Calculated properties

MnCd2Te3 (P3m1, No. 156) was studied in hybrid DFT (HSE06) (remark: without scattering by spins), where its κph(300 K) along a from HSE06 Boltzmann transport calculations equals 6.25 W/(m·K), its lattice contribution to the thermal conductivity along b at 300 K (Boltzmann transport, HSE06 hybrid functional) equals 6.25 W/(m·K), its lattice thermal cond. κ_latt ∥ c (T = 300 K, HSE06, Boltzmann eq.) equals 5.40 W/(m·K), its isotropic average of κl at 300 K in the absence of isotopic disorder (HSE06 Boltzmann transport calculation) equals 6.05 W/(m·K) and its largest principal value of the lattice thermal conductivity tensor at 300 K (HSE06, phonon BTE) equals 6.25 W/(m·K).
Within rev-vdW-DF2, Na2AuBi (Cmcm) is found to have a cell volume per atom of 26.5 Å^3/atom.
In2AsS (P4/mmm, No. 123) was studied in r2SCAN with the coupling to phonons, where its electronic specific heat coefficient γ calculated with r2SCAN equals 3.13 mJ/(mol K²).
Within r2SCAN+rVV10, SnAl2Te (I-42d, No. 122) is found to have a density ρ of 4.15 g/cm3, an E_hull (compound itself excluded from the hull) of 82 meV atom⁻¹ and an E_coh per atom of 3.50 eV atom⁻¹.
Within DFT (r2SCAN), a (021) slab of In2IrMg (Cmcm, No. 63) is found to have a surface energy γ of 0.99 J/m².
Within hybrid DFT (HSE06), VYO4 (I41/amd, No. 141) is found to have a calculated Eg (direct) of 4.59 eV, a density ρ of 4.26 g/cm3 and an E_hull (compound itself excluded from the hull) of -201 meV atom⁻¹. In experiments on it, the optical gap is 4.0 eV (approximate absorption edge) and the density is 4.21 g/cm³ (zircon).
ordered Hf0.5Zr0.5O2 (P-4m2, No. 115) was studied in DFT (r2SCAN), where its magnetization M equals 0.00 Bohr magnetons per atom.
Bi2ReZr6 (P-62m, No. 189) was studied in DFT (PBEsol), where its logarithmic average phonon frequency ω_log with spin-orbit coupling equals 9.7 meV, its London penetration depth λL in the clean limit, including SOC equals 108 nm, its clean-limit coherence length with SOC equals 33 nm, its superconducting gap anisotropy on the Fermi surface including spin-orbit coupling equals 33 % and its λ⟨ω²⟩ with SOC equals 142 meV².
Within DFT (r2SCAN), SnIn2Se (I-42d, No. 122) is found to have a r2SCAN BTE mean free path Λ50 at 50% thermal conductivity accumulation at 300 K of 97.0 nm and a Γ_4ph/Γ_total of heat-carrying phonons at 300 K (r2SCAN, BTE) of 16.8 %.
Within HSE06, on the structure from r2SCAN+rVV10, of the electrons alone, at long wavelengths, Ga5As3Se3 (Cm, No. 8) is found to have a birefringence at the HSE06 level of 0.035 and an index of refraction calculated with HSE06 of 2.952.
Bi5Ru2O12 (C2/m) (j: 0.9, double counting: following, bands: r2scan, kelvin: 600) was studied in r2SCAN+DMFT at 600 K with J = 0.9 eV, where its relative change in ρ at one-tenth of the assumed scattering rate equals 10 % and its κe(600 K) from paramagnetic DMFT equals 0.3 W/(m·K).
Within DFT (r2SCAN), Sr3Sc2Ge3O12 (Ia-3d) is found to have a formation energy of -2.90 eV atom⁻¹.